Calculated properties

| Crystal | Symmetry | System | Method | Remark | Result |
|---|---|---|---|---|---|
| glassy CaMgSi2O6 | - | reaction Ca-O + NH3 → Ca-NH2 + H-O of one molecule with one Ca-O bond, one 2.44-Å bond chosen as typical, the Ca under attack bonded to 5 O, the departing O to 1 Si, 1 Mg and 2 Ca at 90°, 95° and 123° to that bond | PBE0-D3(BJ) on r2SCAN+rVV10 geometries | a learned potential made the glass; a higher saddle may lie on the way | calculated Eg(Γ) at the transition state 5.50 eV |
| cubic Rh | Fm-3m, cubic | pure shear stress on the (001) plane in the [110] direction | r²SCAN | - | true shear stress τ at γ = 1.4% 2.77 GPa; true shear stress τ at γ = 3.5% 6.84 GPa; true shear stress τ at γ = 7% 13.1 GPa; true shear stress τ at γ = 10.5% 18.2 GPa |
| amorphous In-Ga oxide (In:Ga = 1:5) | - | Ga atom (bonded to 5 O; 3.07 Å from the defect) at interstitial H (charge -1; as a hydroxyl; nearest metals Ga at 2.2 Å, In at 2.6 Å, Ga at 2.8 Å, Ga at 2.8 Å and Ga at 3.1 Å) | r²SCAN | such values missed their lab check; a learned potential made the glass; metals trap two of the electrons, and in HSE06 such forms are almost never as stable as charge +1; includes a lasting rearrangement of the glass | quadrupole interaction constant C_Q of the ⁷¹Ga nucleus 14.3 MHz; EFG asymmetry parameter η 0.77 |
| cubic HfC | Fm-3m, cubic | Fe diffusion via vacancies, Hf-site species + V_Hf pair, chemical-potential range cut off by elemental precipitation or spontaneous vacancies, stability against other compounds not imposed | RPBE on r2SCAN geometries | the same calculation in r2SCAN missed its lab check; a lower path may be missing; diffusion in real samples may be far faster | Q with thermal equilibrium vacancies (Hf-rich limit) 10.09 eV; Q with thermal equilibrium vacancies (C-rich limit) 8.97 eV |
| single Au adatom at an A step (with a square microfacet) of Mg(0001) | - | - | r2SCAN+rVV10 | the adatom is metastable, as it's lower once it enters or rearranges the surface | closest Mg contact distance at the base of the step 2.60 Å; size of the Hirshfeld local spin moment at the step foot 0.00 μB |
| hydroxylated anatase TiO2(001), with 4.7 terminal OH per nm² | - | surface Ti atom (bonded to 6 O; 1.5 Å below the adsorbate-free surface's top heavy atom) beside intact adsorbed trisilylamine, coverage 0.78 per nm² | HSE06 ΔSCF on r2SCAN+rVV10 geometries | its lab check passed, but had no case like this; the real surface's full reconstruction is left out; less sure, as electrons probably drifted into a level that the hole pulls down; less sure for a transition metal in a compound | ΔBE(Ti 2p3/2) vs. the substrate peak -0.23 eV |
| diffusion of the pair of substitutional Cl and a vacancy on Ru sites along the Σ5 (210)[001] symmetric tilt grain boundary in CsCl-type RuAl | - | - | r²SCAN | not checked against measurements; may depend on the cell's width | activation energy for migration along [001] 1.87 eV; minimum migration barrier over directions, relative to the bulk value -0.42 eV; migration barrier in the easiest direction minus the bulk's, plus the segregation energy -2.18 eV |
| bare Pt(111) | - | ordered monolayer of the thiol C12H23F3S (R-SH → RS* + ½ H2, R = 12,12,12-trifluorododecyl) | r2SCAN+rVV10 on rev-vdW-DF2 geometries | this kind of calculation missed its lab check | most favourable monolayer density in terms of energy per molecule (of 3.75, 4.28 and 5) 3.75 molecules/nm² |
| H3PO4-mediated Zr–O bond scission in the ZrO2 model cluster Zr(OH)3-OZr(OH)3 in water | - | extra explicit waters: 2, etchant: 1 M, path: new group binds to the metal first | ωB97M-V/SMD//B3LYP-D4 | this method missed its lab check; includes the metal's uptake of water; the metal may hold too few waters; forms with a further bridge, which can be much lower, were left out | Gibbs free energy of association of the separated reactants into the reactant complex at 25 °C -71.4 kJ/mol; G_rel of the 1st TS (forming Zr–O bond, 25 °C, zero at separated reactants) -68.6 kJ/mol; free-energy difference at 25 °C (first intermediate, with the bond intact and a non-water entering group attached to the metal, minus separated reactants) -108.4 kJ/mol; TS2 free energy referenced to the free reactants (H-transfer step, T = 25 °C) -92.1 kJ/mol; free energy of intermediate 2, with the bond unbroken and a new non-aqua ligand on the metal centre, relative to the isolated reactants at 25 °C -115.9 kJ/mol; ΔG(isolated reactants → TS3) at 25 °C with the Zr-O bond forming in TS3 -115.6 kJ/mol |
| cubic CuI | F-43m, cubic | pure shear stress on the (111) plane in the [1-10] direction | r²SCAN | this method missed its lab check; another distortion may set in much earlier | τ_ideal (true shear stress, first peak) 2.68 GPa; τ_ideal/G 0.233 |
| hydroxylated (001) face of monoclinic-phase HfO2 with bridge-bonded OH at an areal density of 7.6 nm⁻² | - | band of the O-H stretch of OH bonded to two Hf and Mo (one mode per cell) at the reacting site after the step O-H* + MoO2Cl2 → O-MoO2Cl* + HCl, 1.1 nm² per periodic cell | GGA-PBEsol | not checked against measurements; the product may have lower forms | IR band intensity per simulation cell (electric field along the surface normal) 5.7 km/mol |
| α-cristobalite SiO2(101) with a single-silanol density of 4.9 nm⁻² | - | band of the Mo-Cl stretch of Cl bonded to Mo (one mode per cell) at the reacting site after the step O-MoCl3(OH)* + H2O → O-MoCl2(OH)2* + HCl (earlier: MoCl5 binds at O-H and loses Cl as HCl, then H2O replaces the grafted group's Cl with OH, releasing HCl), 1.6 nm² per periodic cell | r2SCAN+rVV10 | not checked against measurements; the product may have lower forms | IR band intensity per simulation cell (electric field along the surface normal) 26 km/mol |
| non-crystalline Al2O3 carrying 7.2 OH per nm² of surface | - | Zr atom (bonded to 3 N and 5 C) of intact adsorbed ZrCp(NMe2)3, adsorbed at a surface density of 0.45 × 10¹⁴ per cm² | r2SCAN ΔSCF on r2SCAN+rVV10 geometries | not checked against measurements; one small patch, and a learned potential made the glass; the surface is metastable, as it has a lower form; at best metastable, as a reacted form is lower; a bond of the surface opens; less sure for a transition metal in a compound | core-electron binding-energy shift, Zr 3d5/2, relative to Zr bonded to 3 N and 5 C in ZrCp(NMe2)3 gas 0.91 eV; initial-state part of the Zr 3d5/2 shift (relative to Zr bonded to 3 N and 5 C in gaseous ZrCp(NMe2)3) 1.55 eV; final-state (screening) part of the Zr 3d5/2 shift (relative to Zr bonded to 3 N and 5 C in gaseous ZrCp(NMe2)3) -0.64 eV |
| amorphous In-Ga-Zn oxide (In:Ga:Zn = 2:3:1) | - | In atom (neighbours O at 2.10, 2.13, 2.16, 2.21, 2.23 and 2.36 Å; nearest metal Ga at 3.03 Å; 4.51 Å from the defect) at an O vacancy with one H 3.0 Å away (charge 0; as H on metal; the missing O was bonded to 2 Ga and 1 Zn; the metals nearest to the vacant site are Zn at 2.1 Å, In at 2.1 Å, In at 2.5 Å, Ga at 3.2 Å and Ga at 3.6 Å) | r²SCAN | not checked against measurements; a learned potential made the glass; this method's Ga and In couplings were 30 to 70% too small in two measured radicals; the isotropic part lacks core polarization; this form is never the stable one in HSE06 | isotropic ¹¹⁵In HFCC 89.7 MHz; smallest-magnitude principal value of the ¹¹⁵In hyperfine tensor 88.1 MHz; second-strongest principal hyperfine coupling to the indium-115 nucleus 88.7 MHz; strongest principal hyperfine coupling to the indium-115 nucleus 92.2 MHz |
| surface reaction HCHO_ads → HCO_ads + H_ads on Ir(111) with 7.8 × 10¹⁴ cm⁻² of preadsorbed CO | - | slab cell with a surface area of 1.03 nm² | harmonic transition-state theory on optB88-vdW//rev-vdW-DF2 | the same calculation in rev-vdW-DF2 missed its lab check on clean surfaces' barriers; the layer rearranges into a higher form than its reference, and a lower one may exist; any barrier to entering the layer is left out; the saddle is mainly another motion than the bond's breaking | log10(sr) at 300 °C, with sr the reactive sticking coefficient without blocking by the layer -0.9 |
| orthorhombic IrSi | Pnma, orthorhombic | I interstitial migration, I on the Si site with that atom kicked out in the ground state, along the fastest diffusion direction, [001] | r2SCAN+rVV10 + harmonic transition-state theory on rescaled r2SCAN geometries and vibrations | not checked against measurements; the lowest interstitial has a host atom off its site, which may take a high barrier to reach; the small cell strains the interstitial, raising its energy; the small cell strains the saddle, raising its energy; one saddle of the network is mostly a move of host atoms, with an assumed prefactor; a lower path may have been missed; most of the impurity would be trapped at vacancies, so a measured diffusivity would be lower; reaching this path from the most stable site may cost more | common logarithm of the diffusion constant in m² s⁻¹ at 100 °C -48.2; common logarithm of the diffusion constant in m² s⁻¹ at 400 °C -29.7; common logarithm of the diffusion constant in m² s⁻¹ at 800 °C -21.3; Arrhenius activation energy Ea of diffusion at 400 °C 3.04 eV; log10 D0 (D0 in m²/s, T = 400 °C) -7.0 |
| Cu diffusion along the coincidence interface of Ru(0001) with β-Si3N4(0001) | - | domain-matched at 25:3 surface unit cells, 30° twist, Si3N4 carrying strains of 2.6% and 2.6% | r²SCAN | this method missed its lab check; an idealized interface | Q along [2-1-10] (formation + migration) 3.30 eV; Q along [01-10] (formation + migration) 3.30 eV; change in diffusion activation energy from bulk to boundary (direction of lowest activation energy) -1.45 eV; difference between grain-boundary and bulk activation energies plus segregation energy (lowest-barrier direction) -2.42 eV |
| gaseous SnF(NH2)2 | - | name: diamidofluorotin | binary-encounter-Bethe (BEB) theory on Hartree-Fock orbitals with an ωB97M-V threshold | this method missed its lab check | maximum of the total ionization cross section σ_ion(E) for electron collisions 9.28 Å² |
| cubic diamond (C) | - | substitutional Na impurity, charge -1, spin 1, about C2v symmetry, nucleus: C with 4 C at 1.52 to 1.55 Å, 2.25 Å from the atom with the most spin, mean of 4 alike | r2SCAN on HSE06 geometries | in a test radical the isotropic part was over 25% off the all-electron value | isotropic HFCC for ¹³C 21.6 MHz; dipolar ¹³C hyperfine coupling constant T (A∥ = a_iso + 2T) 2.39 MHz |
| a-In–Ga–Zn–O with cation ratio In:Ga:Zn = 5:1:6 | - | In atom (neighbours O at 2.08, 2.08, 2.11, 2.12 and 2.25 Å; nearest metal Zn at 3.07 Å; 2.55 Å from the defect) at interstitial H (charge +1; as a hydroxyl; nearest metals In at 2.5 Å, In at 2.6 Å, In at 2.7 Å, Ga at 2.7 Å and Zn at 3.0 Å) | LAK on r2SCAN geometries | such values missed their lab check, which had only other elements; a learned potential made the glass | C_Q(¹¹⁵In) 166 MHz; EFG asymmetry parameter η 0.85 |
| the aqueous cleavage of the Ti-N bond of Ti(OH)3-NHTi(OH)3 (a cluster model of the oxidised surface of a nitride of Ti) by H2PO4⁻ | - | 3 further explicit waters, etchant at 1 mol/L, a path on which the metal first binds the new group | ωB97M-V/C-PCM//B3LYP-D4 | this method missed its lab check; includes the metal's uptake of water; the metal may hold too few waters; forms with a further bridge, which can be much lower, were left out | Gibbs free energy of the product complex relative to the separated reactants at 25 °C -120.6 kJ/mol |
| amorphous ternary oxide containing indium and zinc in a mole ratio of 1 to 2 | - | O atom (bonded to 1 In and 3 Zn; 2.64 Å from the defect) at interstitial H (charge -1; as H on metal; nearest metals In at 1.8 Å, Zn at 1.9 Å, Zn at 2.1 Å, In at 2.9 Å and In at 2.9 Å) | r²SCAN | such values missed their lab check; a learned potential made the glass; usually not the lowest form at this charge | ¹⁷O NMR quadrupolar coupling parameter C_Q 1.02 MHz; EFG asymmetry parameter η 0.84 |
| third intermediate in breaking the Y-O bond of the Y2O3 model cluster YCl2(H2O)-OY(OH)2(H2O) with H3PO4 in water | - | 3 further explicit waters, etchant at 1 mol/L, a path on which the metal first binds the new group; at this point: with the bond whole and a new group other than water on the metal | B3LYP-D4/C-PCM | - | Y–O_LG distance (LG: leaving group) 2.510 Å |
| glassy GeS2 | - | one CH4 molecule, at the top of the barrier in one periodic cell's bottleneck, closest contact 2.37 Å between H of the gas and S of the glass, opening centred 2.38 Å from the nearest atom of the undisturbed structure | r2SCAN+rVV10 | a learned potential made the glass; the top is approximate, as no saddle converged | 13th highest harmonic frequency of the guest (host atoms fixed) 180 1/cm; 14th highest harmonic frequency of the guest (host atoms fixed) 150 1/cm |